Simulation summary

Crystal & Symmetry & Case & Method & Remark & Result \\
\hline
amorphous 4:1:1 indium-gallium-zinc oxide & - & metal with a share of the trapped electrons at interstitial H (charge -1; with two electrons trapped on metals) & DFT-r2SCAN & such values missed their lab check, which had only other elements; a learned potential made the glass; some sites may ionize in a larger cell; some sites aren't minima in HSE06; most sites include a lasting rearrangement of the glass; most sites are probably less stable than at charge +1 & ¹¹⁵In NMR quadrupolar coupling magnitude abs(C_Q), averaged over the 9 sites with 5 In–O bonds each 211 MHz \\
ligand-exchange equilibrium [Zr(OH)$_2$(H$_2$O)$_6$]²⁺ + C$_7$H$_6$O$_3$ ⇌ [Zr(C$_7$H$_4$O$_3$)(H$_2$O)$_6$]²⁺ + 2 H$_2$O in water & - & ligand, in any protonation state: salicylate & ωB97M-V/SMD//B3LYP-D4 with 12 explicit outer waters & not checked against measurements, and ωB97M-V/SMD's mean absolute error on binding constants is 2.5 log units & base-10 logarithm of the equilibrium constant at 25 °C 8.7; standard molar Gibbs energy of reaction at 25 °C -49.4 kJ/mol \\
H_i near the Al$_2$O$_3$/Al$_{0.25}$Ga$_{0.75}$N(0001) interface & - & 5.0 Å into the Al0.25Ga0.75N from interface 2, the N face, (000-1), of Al0.25Ga0.75N against Al2O3, bonded to 1 N at charge +1, bonded to 1 Al + 2 Ga at charge -1 & DFT-r2SCAN & one site in one model; the same calculation in HSE06 missed its lab check & effective correlation energy U_eff at charge state 0 -1.66 eV \\
3C-SiC & - & silver incorporated on the silicon sublattice (AgSi), total magnetic moment 2 μB for q = +1 and 3 μB for q = 0 & DFT-HSE06 & such energies were too low in their lab check & E$_{em}$ for electron capture at q = +1 (vertical, if radiative) 1.63 eV; Franck-Condon photoionization energy for electron release from charge 0 2.03 eV; classical (Franck-Condon) emission energy for radiative hole capture at charge 0 0.20 eV; vertical photoionisation energy for hole release from charge state +1 0.59 eV \\
(101)-oriented alpha-cristobalite SiO$_2$ with a silanol number of 4.9 OH/nm2 (all single silanols) & - & reaction O-H* + SiH3(NsBu2) → O-SiH2(NsBu2)* + H2 (first ligand exchange; NsBu2 = di-sec-butylamido), calculated in a cell of 1.63 square nanometers & HSE06-D3(BJ)//r2SCAN+rVV10 & - & calculated E$_{gap}$ (thin slab, incl. surface states, before reaction) 7.75 eV; vacuum-aligned highest occupied eigenvalue of the initial slab -9.20 eV; lowest unoccupied energy level of the starting slab with respect to vacuum -1.44 eV; calculated electronic gap of the thin slab model with its surface states in the TS structure 5.43 eV; calculated energy gap of the reacted thin slab including surface states once any gaseous product has left 5.59 eV; ε$_{HOMO}$ of the product slab relative to the vacuum level after removal of any volatile product -6.50 eV \\
InF$_3$(01$\bar{1}$2) surface & - & reaction In(PEt3)* + PEt3(g) → In(PEt3)2* at a top In atom (originally bonded to 6 F), simulation cell with a 1.17 nm² cross-section parallel to the surface & r2SCAN+rVV10 & not checked against measurements; a state may be metastable; crowded by its periodic images & reaction energy of the ligand's uptake -0.23 eV \\
hydroxylated ($\bar{1}$11) surface of monoclinic ZrO$_2$ with 4.5 bridging OH groups per nm² & - & N atom (in C6H17HfN2O; bonded to 2 C and Hf) of the adsorbed product of the step O-Hf(NEtMe)3* + H2O → O-Hf(NEtMe)2(OH)* + HNEtMe (earlier: Hf(NEtMe)4 binds at O-H and loses NEtMe as HNEtMe), θ = 0.75 nm⁻² & PBEsol ΔSCF on r2SCAN+rVV10 geometries & not checked against measurements; the product may have lower forms & binding-energy offset of the N 1s photoemission line from that of N bonded to one Hf and 2 C in Hf(NMeEt)4 gas -0.52 eV \\
bare InAs(110) & - & band of the C-H stretch of CH3 bonded to N (the higher in wavenumber of 2 such; 2 modes per cell) at the reacting site after the step SiMe3(NMe2) → SiMe3* + NMe2*, 1.6 nm² cell & DFT-PBEsol & not checked against measurements; the product may have lower forms & out-of-plane IR intensity per cell 82 km/mol \\
WF$_6$ on H-covered GaN(0001) where H occupies 3/4 of the top-layer Ga atoms & - & adsorbed as the whole molecule, 0.95 per square nanometre & ωB97M-V//r2SCAN+rVV10 & not checked against measurements; the slab has an unscreened polarization field; a bond of the surface opens & adsorption energy, defined as E(adsorbate/surface) − E(surface) − E(free adsorbate) -0.88 eV \\
Si & - & complex formed by a substitutional antimony dopant and the fluorine interstitial ($\mathrm{Sb_{Si}}$–$\mathrm{F_{i}}$), total magnetic moment 0 μB for q = +2 and 1 μB for q = +1 & DFT-r2SCAN & one charge is never the lowest (negative U); the pair isn't bound at some charges; such barriers missed their lab check, and real ones can be far lower & height of the crossing point above the initial-state minimum in the configuration coordinate diagram, hole capture at q = +1 0.10 eV \\
amorphous indium gallium oxide with an atomic In:Ga ratio of 1:1 & - & O atom (bonded to 4 In; 2.93 Å from the defect) at two interstitial H from a split H2 (charge 0; as one H on metal and a hydroxyl; the metals nearest to either H are In at 1.8 Å, Ga at 2.3 Å, In at 2.7 Å, In at 2.7 Å and In at 2.8 Å) & DFT-r2SCAN & not checked against measurements; a learned potential made the glass; with the core hole its sign may differ & O 1s BE shift (initial state only) vs. mean O BE of the defect-free film 0.27 eV; initial-state ΔBE(O 1s) vs. the same atom without the defect -0.06 eV \\
the gas-phase ligand exchange SiHF3 + SiH4 → SiH2F2 + SiH3F & - & - & PBE0-D3(BJ)//ωB97X-D3(BJ) & not checked against measurements & 298 K reaction enthalpy 36.5 kJ/mol \\
thermal ALD of ScSi on Sc/Si-terminated ScSi(010) (axes c < a < b) from Sc(acac)3, then SiH4 & - & doses: 10 Pa for 2 s then 100 Pa for 10 s, with 5 s purges, acac: acetylacetonate & a mean-field microkinetic model on r2SCAN+rVV10//rev-vdW-DF2 (worse than guessing on published processes) & this model missed its lab check; the model has no silicide that is richer in Si; the precursor already loosens a ligand as it lands; the model has no sink for the precursor's carbon, so any that stays limits growth; no growth of ScSi, with solid SiC favoured; that may be false, as this functional puts deposition too far uphill & net GPC (Sc, 100 °C) 0.00 atoms/nm²; net GPC (Sc, 200 °C) 0.00 atoms/nm²; net GPC (Sc, 300 °C) 0.00 atoms/nm²; net GPC (Sc, 400 °C) 0.00 atoms/nm² \\
adsorbed Co(CO)$_3$(NO) on CoSi(100) (mixed Co/Si termination, H precoverage 12.8 nm⁻²) & - & 1.17 nm² of surface per periodic cell & optB88-vdW//rev-vdW-DF2 & the same calculation in rev-vdW-DF2 missed its lab check on clean surfaces; the layer rearranges into a higher form than its reference, and a lower one may exist; an adsorbed state may be short-lived; it may split as it lands & energy of adsorption (negative = exothermic) -0.65 eV \\
tetragonal (P42/nmc) ZrO2 with Sr on 6.25% of the cation sites and W on 6.25% of the cation sites & - & stress-free, one quasi-random Zr28Sr2W2O64 cell & DFT-HSE06 & the same calculation in r2SCAN+rVV10 missed its lab check; the tetragonal cell is distorted, and is tetragonal only on average & mean static dielectric constant at fixed strain 43.8; smallest principal component of the clamped static dielectric tensor 21.2; intermediate principal value of the clamped static dielectric tensor 53.1; largest principal static ε$_r$ at constant strain 57.1 \\
H$_2$O(aq) + Sc(OH)$_2$(NHScF$_2$(H$_2$O))(H$_2$O)(aq) → Sc(OH)$_2$(NH$_2$)(H$_2$O)(aq) + ScF$_2$(OH)(H$_2$O)(aq) & - & undissociated species, c = 1 mol/L, pure H2O as implicit solvent only & ωB97M-V/C-PCM//B3LYP-D4 & checked against only a few measurements & Δ$_r$G(25 °C) -48.9 kJ/mol \\
V_Ga near the Al$_2$O$_3$/In$_{0.5}$Ga$_{0.5}$As(001) interface with As termination & - & interface 1 (Al$_2$O$_3$ on the upper As-terminated (001) face of In$_{0.5}$Ga$_{0.5}$As), 8.3 Å into In$_{0.5}$Ga$_{0.5}$As, bonded to 4 As & DFT-HSE06 & one site in one model; one charge is only metastable; the defect moves or rebonds away from this site; not converged with the cell's size; a broken-symmetry spin state; this method missed its lab check; includes rebonding & 1D configuration coordinate offset ΔQ, charge states 0/-1 21.5 amu^½ Å \\
trigonal Ta$_2$N & P$\bar{3}$1m & potassium diffusion by exchange with a vacancy, replacing tantalum, with a tantalum-site vacancy as its partner & optB86b-vdW on r2SCAN geometries & the same calculation in r2SCAN missed its lab check & diffusion activation energy at constant vacancy concentration 3.47 eV \\
bare tetragonal W2N(001), of the β-Mo2N type & - & recoil ejection of N from the surface, primary knock-on atom N in the topmost position, 5 N–W bonds to the slab, directed along the normal toward vacuum, 1.46 nm² cell, 0 K & DFT-r2SCAN & - & mean length of its N–W bonds with the surface prior to the kick 2.18 Å; pre-recoil Bader charge Q$_B$ of the N that receives the kick -1.45 e; pre-recoil average Bader net charge of the tungsten atoms bonded to it 0.73 e \\
gaseous Ti(NCO)4 & - & name: tetrakis(isocyanato)titanium & binary-encounter-Bethe (BEB) theory on G0W0 levels//ωB97X-D3(BJ) & not checked against measurements & σ$_{ion}$ (total, electron impact, 100 eV) 21.3 Å²; σ$_{ion}$ (total, electron impact, 200 eV) 18.2 Å²; σ$_{ion}$ (total, electron impact, 500 eV) 11.3 Å²; σ$_{ion}$ (total, electron impact, 1000 eV) 7.03 Å² \\
gas-phase reaction MoOCl4 + C6H5OH → Mo(OC6H5)(OH)Cl4 & - & second reactant: a molecular model of a phenolic hydroxyl; surface modeled: an oxidised carbon mask, or a resist & PW6B95-D3(BJ)//ωB97X-D3(BJ) & not checked against measurements & 298 K reaction enthalpy 13.1 kJ/mol \\
amorphous 1:4:1 indium-gallium-zinc oxide & - & O atom (bonded to 3 Ga; 1.70 Å from the defect) at an O vacancy holding two H (charge +2; as one H on metal and a hydroxyl; the missing O was bonded to 3 Ga; nearest metals Ga at 1.5 Å, Zn at 2.9 Å, Ga at 3.0 Å, Ga at 3.0 Å and Ga at 3.0 Å) & DFT-r2SCAN & not checked against measurements; a learned potential made the glass; includes a lasting rearrangement of the glass; without the cell's charged background, about 0.2 eV higher per unit of positive charge; with the core hole its sign may differ & O 1s BE shift (initial state only) vs. mean O BE of the defect-free film 0.44 eV; initial-state ΔBE(O 1s) vs. the same atom without the defect 0.37 eV \\
a shorted capacitor of wurtzite AlN (0001) between Pt(111) electrodes & - & 8 cation planes thick, fcc Pt strained to fit the film, abrupt single-domain model, with 1 N removed and 1 O added for each outermost cation at its top interface, polarized away from the top interface & r2SCAN+rVV10 & the same calculation in HSE06 missed its lab check; an electrode reconstructed & n-type SBH (polarization away from the interface) 2.78 eV; electron Schottky barrier height with polarization pointing toward the interface 3.48 eV; hole barrier Φ$_h$ at the interface with negative bound polarization charge 2.17 eV; Schottky barrier for holes Φ$_{Bp}$ (P toward the contact) 1.47 eV \\
ligand-exchange equilibrium [Zn(C$_2$H$_8$N$_2$)$_2$(H$_2$O)$_2$]²⁺ + C$_2$H$_8$N$_2$ ⇌ [Zn(C$_2$H$_8$N$_2$)$_3$]²⁺ + 2 H$_2$O in water & - & ligand, in any protonation state: ethylenediamine & r2SCAN-D4/SMD//B3LYP-D4 with 12 explicit outer waters & the same calculation in ωB97M-V/SMD missed its lab check; the method's mean absolute error on like measurements is 2.9 log units; a structure keeps a stray imaginary mode & log stability constant (log₁₀ K) at 25 °C 2.0 \\